{"compound": "tantalum niobium germanide TaNb4Ge3", "space_group": "I4/mcm", "system": "(101) face, d_slab = 9.1 Å", "method": "r²SCAN", "theoretical bandgap energy [eV]": 0.0}
{"compound": "BaSrCuAsO", "space_group": "Pm", "method": "MACE-MPA-0 (machine-learned potential)", "Hill shear modulus [GPa]": 29.43, "Young's modulus (Voigt–Reuss–Hill average) [GPa]": 74.38, "highest Γ-point phonon frequency of the simulation cell [cm^-1]": 394.7, "mixing energy relative to Ba2CuAsO and Sr2CuAsO in the P21/m structure [meV atom⁻¹]": 10.69, "Poisson's ratio (Voigt–Reuss–Hill average)": 0.264, "longitudinal wave velocity of the polycrystalline aggregate [km/s]": 4.103}